H_i defect in amorphous In-Ga-Zn oxide, cation ratio In:Ga:Zn = 2:1:1, charge -1, with H bonded to In at 1.74 Å, and 2.37 Å from the nearest O by r2SCAN meta-GGA (remark: a learned potential made the glass; this method's wavenumbers just missed their lab check) → top harmonic frequency among the H vibrations 1732 cm⁻¹, net Bader charge of H -0.36 e
H_i defect in amorphous In-Ga-Zn oxide, cation ratio In:Ga:Zn = 4:1:1, charge -1, with H bonded to In at 1.75 Å, In at 2.05 Å, and 2.25 Å from the nearest O by r2SCAN meta-GGA (remark: a learned potential made the glass; this method's wavenumbers just missed their lab check) → top harmonic frequency among the H vibrations 1720 cm⁻¹, net Bader charge of H -0.38 e
V_O containing one H in amorphous In_3Ga_2Zn_1O_x, charge -1, with H bonded to In at 1.83 Å, In at 2.11 Å, In at 2.37 Å, and 2.43 Å from the nearest O by r2SCAN meta-GGA (remark: a learned potential made the glass; this method's wavenumbers just missed their lab check) → top harmonic frequency among the H vibrations 1434 cm⁻¹, net Bader charge of H -0.48 e
H_O (one H on an O site) in amorphous Ga2O3, charge +1, with H bonded to Ga at 1.78 Å, Ga at 1.78 Å, and 2.57 Å from the nearest O by r2SCAN meta-GGA (remark: a learned potential made the glass; this method's wavenumbers just missed their lab check) → top harmonic frequency among the H vibrations 1468 cm⁻¹, net Bader charge of H -0.50 e
H interstitial in an amorphous In-Zn mixed oxide (In:Zn = 1:1 by moles of metal), charge -1, with H bonded to Zn at 1.65 Å, In at 1.93 Å, Zn at 2.18 Å, and 2.57 Å from the nearest O by r2SCAN meta-GGA (remark: a learned potential made the glass; this method's wavenumbers just missed their lab check) → top harmonic frequency among the H vibrations 1565 cm⁻¹, net Bader charge of H -0.44 e
an O vacancy holding one H in amorphous In-Zn oxide (In:Zn = 1:5), charge -1, with H bonded to Zn at 1.56 Å, Zn at 1.93 Å, Zn at 2.07 Å, and 2.34 Å from the nearest O by r2SCAN meta-GGA (remark: a learned potential made the glass; this method's wavenumbers just missed their lab check) → top harmonic frequency among the H vibrations 1814 cm⁻¹, net Bader charge of H -0.43 e
H-occupied O vacancy in amorphous In-Ga oxide with In:Ga = 1:5, charge +1, with H bonded to Ga at 1.66 Å, Ga at 1.78 Å, and 2.60 Å from the nearest O by r2SCAN meta-GGA (remark: a learned potential made the glass; this method's wavenumbers just missed their lab check) → top harmonic frequency among the H vibrations 1640 cm⁻¹, net Bader charge of H -0.48 e
H-occupied O vacancy in amorphous In-Ga oxide with In:Ga = 1:2, charge +1, with H bonded to Ga at 1.63 Å, In at 2.22 Å, In at 2.31 Å, and 2.68 Å from the nearest O by r2SCAN meta-GGA (remark: a learned potential made the glass; this method's wavenumbers just missed their lab check) → top harmonic frequency among the H vibrations 1654 cm⁻¹, net Bader charge of H -0.50 e
H_i defect in amorphous In-Ga-Zn oxide, cation ratio In:Ga:Zn = 1:3:6, charge -1, with H bonded to Zn at 1.63 Å, Zn at 1.71 Å, and 2.42 Å from the nearest O by r2SCAN meta-GGA (remark: a learned potential made the glass; this method's wavenumbers just missed their lab check) → top harmonic frequency among the H vibrations 1773 cm⁻¹, net Bader charge of H -0.47 e
H interstitial in an amorphous In-Ga mixed oxide (In:Ga = 2:1 by moles of metal), charge -1, with H bonded to In at 1.78 Å, In at 2.04 Å, and 2.29 Å from the nearest O by r2SCAN meta-GGA (remark: a learned potential made the glass; this method's wavenumbers just missed their lab check) → top harmonic frequency among the H vibrations 1637 cm⁻¹, net Bader charge of H -0.41 e
V_O containing one H in amorphous In_1Ga_4Zn_1O_x, charge -1, with H bonded to Zn at 1.64 Å, Zn at 1.78 Å, and 2.44 Å from the nearest O by r2SCAN meta-GGA (remark: a learned potential made the glass; this method's wavenumbers just missed their lab check) → top harmonic frequency among the H vibrations 1584 cm⁻¹, net Bader charge of H -0.45 e
V_O + 1H defect complex in low-density a-InGaZnO4, ρ = 5.24 g cm⁻³, charge -1, with H bonded to Zn at 1.60 Å, and 2.89 Å from the nearest O by r2SCAN meta-GGA (remark: a learned potential made the glass; this method's wavenumbers just missed their lab check) → top harmonic frequency among the H vibrations 1551 cm⁻¹, net Bader charge of H -0.46 e
interstitial H in amorphous In-Ga oxide (In:Ga = 3:1), charge -1, with H bonded to In at 1.77 Å, In at 2.18 Å, and 2.21 Å from the nearest O by r2SCAN meta-GGA (remark: a learned potential made the glass; this method's wavenumbers just missed their lab check) → top harmonic frequency among the H vibrations 1711 cm⁻¹, net Bader charge of H -0.42 e
H-occupied O vacancy in amorphous In-Zn oxide with In:Zn = 1:2, charge +1, with H bonded to Zn at 1.69 Å, Zn at 1.71 Å, Zn at 2.15 Å, and 2.67 Å from the nearest O by r2SCAN meta-GGA (remark: a learned potential made the glass; this method's wavenumbers just missed their lab check) → top harmonic frequency among the H vibrations 1442 cm⁻¹, net Bader charge of H -0.45 e
H-occupied O vacancy in amorphous Ga-Zn oxide with Ga:Zn = 5:1, charge -1, with H bonded to Ga at 1.70 Å, Zn at 1.72 Å, and 2.45 Å from the nearest O by r2SCAN meta-GGA (remark: a learned potential made the glass; this method's wavenumbers just missed their lab check) → top harmonic frequency among the H vibrations 1441 cm⁻¹, net Bader charge of H -0.46 e
H-occupied O vacancy in amorphous Ga-Zn oxide with Ga:Zn = 2:1, charge +1, with H bonded to Ga at 1.54 Å, Zn at 2.07 Å, and 2.17 Å from the nearest O by r2SCAN meta-GGA (remark: a learned potential made the glass; this method's wavenumbers just missed their lab check) → top harmonic frequency among the H vibrations 2057 cm⁻¹, net Bader charge of H -0.38 e
interstitial H in amorphous In2O3, charge -1, with H bonded to In at 1.85 Å, and 2.70 Å from the nearest O by r2SCAN meta-GGA (remark: a learned potential made the glass; this method's wavenumbers just missed their lab check) → top harmonic frequency among the H vibrations 1365 cm⁻¹, net Bader charge of H -0.47 e
V_O containing one H in amorphous In_1Ga_2Zn_1O_x, charge +1, with H bonded to Ga at 1.61 Å, In at 2.02 Å, and 2.67 Å from the nearest O by r2SCAN meta-GGA (remark: a learned potential made the glass; this method's wavenumbers just missed their lab check) → top harmonic frequency among the H vibrations 1742 cm⁻¹, net Bader charge of H -0.47 e
an O vacancy holding one H in amorphous In-Ga-Zn oxide (In:Ga:Zn = 1:1:2), charge -1, with H bonded to Ga at 1.61 Å, Zn at 1.84 Å, Zn at 2.18 Å, and 2.39 Å from the nearest O by r2SCAN meta-GGA (remark: a learned potential made the glass; this method's wavenumbers just missed their lab check) → top harmonic frequency among the H vibrations 1719 cm⁻¹, net Bader charge of H -0.45 e
H interstitial in an amorphous In-Ga mixed oxide (In:Ga = 1:1 by moles of metal), charge -1, with H bonded to Ga at 1.76 Å, In at 1.86 Å, and 2.38 Å from the nearest O by r2SCAN meta-GGA (remark: a learned potential made the glass; this method's wavenumbers just missed their lab check) → top harmonic frequency among the H vibrations 1648 cm⁻¹, net Bader charge of H -0.45 e
H_i defect in amorphous In-Ga-Zn oxide, cation ratio In:Ga:Zn = 1:3:2, charge -1, with H bonded to Ga at 1.82 Å, In at 2.10 Å, and 2.35 Å from the nearest O by r2SCAN meta-GGA (remark: a learned potential made the glass; this method's wavenumbers just missed their lab check) → top harmonic frequency among the H vibrations 1191 cm⁻¹, net Bader charge of H -0.52 e
interstitial H in amorphous In-Ga-Zn oxide (In:Ga:Zn = 5:1:3), charge -1, with H bonded to In at 2.00 Å, In at 2.05 Å, In at 2.29 Å, and 2.45 Å from the nearest O by r2SCAN meta-GGA (remark: a learned potential made the glass; this method's wavenumbers just missed their lab check) → top harmonic frequency among the H vibrations 1064 cm⁻¹, net Bader charge of H -0.47 e
interstitial H in amorphous In-Zn oxide (In:Zn = 2:1), charge -1, with H bonded to Zn at 1.64 Å, and 2.69 Å from the nearest O by r2SCAN meta-GGA (remark: a learned potential made the glass; this method's wavenumbers just missed their lab check) → top harmonic frequency among the H vibrations 1438 cm⁻¹, net Bader charge of H -0.45 e
H_i defect in amorphous In-Ga-Zn oxide, cation ratio In:Ga:Zn = 3:1:2, charge -1, with H bonded to Ga at 1.58 Å, In at 2.24 Å, and 2.64 Å from the nearest O by r2SCAN meta-GGA (remark: a learned potential made the glass; this method's wavenumbers just missed their lab check) → top harmonic frequency among the H vibrations 1836 cm⁻¹, net Bader charge of H -0.43 e